Within ωB97M-V/SMD//B3LYP-D4, the first intermediate in the aqueous cleavage of the Zr-N bond of Zr(OH)3-NH2 (a cluster model of the oxidised surface of a nitride of Zr) by HF2⁻ (3 further explicit waters, etchant at 1 mol/L, a path on which the metal first binds the new group; at this point: with the bond whole and a new group other than water on the metal) is found to have a Zr(central)–N(leaving) Wiberg index of 0.30, a partial charge on the central Zr from IAO population analysis of 1.71 e, a leaving-nitrogen IAO charge of -0.81 e and a Zr–F Wiberg index for the newly created bond of 0.54.
the intermediate in the aqueous cleavage of the Zr-N bond of Zr(OH)3-NH2 (a cluster model of the oxidised surface of a nitride of Zr) by F⁻ (3 further explicit waters, etchant at 1 mol/L, a path on which the metal first binds the new group; at this point: with the bond whole and a new group other than water on the metal) was studied in ωB97M-V/SMD//B3LYP-D4, where its Zr(central)–N(leaving) Wiberg index equals 0.30, its partial charge on the central Zr from IAO population analysis equals 1.70 e, its leaving-nitrogen IAO charge equals -0.80 e and its Zr–F Wiberg index for the newly created bond equals 0.58.
the second intermediate in the aqueous cleavage of the Zr-N bond of Zr(OH)3-NH2 (a cluster model of the oxidised surface of a nitride of Zr) by HF2⁻ (3 further explicit waters, etchant at 1 mol/L, a path on which the metal first binds the new group; at this point: with the bond whole and a new group other than water on the metal) was studied in ωB97M-V/SMD//B3LYP-D4, where its Zr(central)–N(leaving) Wiberg index equals 0.30, its partial charge on the central Zr from IAO population analysis equals 1.76 e and its leaving-nitrogen IAO charge equals -0.81 e.
the first transition state in the aqueous cleavage of the Zr-N bond of Zr(OH)3-NHZr(OH)3 (a cluster model of the oxidised surface of a nitride of Zr) by H3PO4 (3 further explicit waters, etchant at 1 mol/L, a path on which the metal first binds the new group; at this point: Zr-O forms) was studied in ωB97M-V/SMD//B3LYP-D4, where its Zr(central)–N(leaving) Wiberg index equals 0.54, its partial charge on the central Zr from IAO population analysis equals 1.80 e, its leaving-nitrogen IAO charge equals -0.99 e and its WBI of the forming Zr–O bond equals 0.05.
Within ωB97M-V/SMD//B3LYP-D4, ZrF₃–NHZr(OH)₃ in aqueous solution (reactant, before attack at the bond written as a dash) is found to have a Zr(central)–N(leaving) Wiberg index of 1.05, a partial charge on the central Zr from IAO population analysis of 1.94 e, a leaving-nitrogen IAO charge of -1.04 e, an E_HOMO of -9.809 eV and a LUMO energy (may be a diffuse state) of 0.483 eV.
aqueous Zr(OH)3-NH2 (before any attack on the bond shown by the dash, its lowest tautomer has a proton moved) was studied in ωB97M-V/SMD//B3LYP-D4, where its Zr(central)–N(leaving) Wiberg index equals 0.39, its partial charge on the central Zr from IAO population analysis equals 1.72 e, its leaving-nitrogen IAO charge equals -0.81 e, its E_HOMO equals -10.440 eV and its LUMO energy (may be a diffuse state) equals 0.612 eV.
Within ωB97M-V/SMD//B3LYP-D4, the transition state in the aqueous cleavage of the Zr-N bond of Zr(OH)3-NH2 (a cluster model of the oxidised surface of a nitride of Zr) by water (3 further explicit waters, in pure water, hydrolysis; at this point: Zr-N breaks) is found to have a Zr(central)–N(leaving) Wiberg index of 0.09, a partial charge on the central Zr from IAO population analysis of 1.74 e and a leaving-nitrogen IAO charge of -0.84 e.
the first transition state in the aqueous cleavage of the Zr-N bond of Zr(OH)3-NHZr(OH)3 (a cluster model of the oxidised surface of a nitride of Zr) by HCl (3 further explicit waters, etchant at 1 mol/L, its parts already together, a path on which the metal first binds the new group; at this point: Zr-Cl forms) was studied in ωB97M-V/SMD//B3LYP-D4, where its Zr(central)–N(leaving) Wiberg index equals 0.53, its partial charge on the central Zr from IAO population analysis equals 1.75 e, its leaving-nitrogen IAO charge equals -0.96 e and its WBI of the forming Zr–Cl bond equals 0.10.
the second intermediate in the aqueous cleavage of the Zr-N bond of Zr(OH)3-NHZr(OH)3 (a cluster model of the oxidised surface of a nitride of Zr) by H2O2 (keeping its O-O bond) (3 further explicit waters, etchant at 1 mol/L, a path on which the metal first binds the new group; at this point: with the bond whole and a new group other than water on the metal) was studied in ωB97M-V/SMD//B3LYP-D4, where its Zr(central)–N(leaving) Wiberg index equals 0.39, its partial charge on the central Zr from IAO population analysis equals 1.68 e and its leaving-nitrogen IAO charge equals -0.97 e.
Within ωB97M-V/SMD//B3LYP-D4, the first intermediate in the aqueous cleavage of the Zr-N bond of ZrF3-NHZr(OH)3 (a cluster model of the oxidised surface of a nitride of Zr) by HF2⁻ (3 further explicit waters, etchant at 1 mol/L, a path on which the metal first binds the new group; at this point: with the bond whole and a new group other than water on the metal) is found to have a Zr(central)–N(leaving) Wiberg index of 0.40, a partial charge on the central Zr from IAO population analysis of 1.84 e, a leaving-nitrogen IAO charge of -0.98 e and a Zr–O Wiberg index for the newly created bond of 0.62.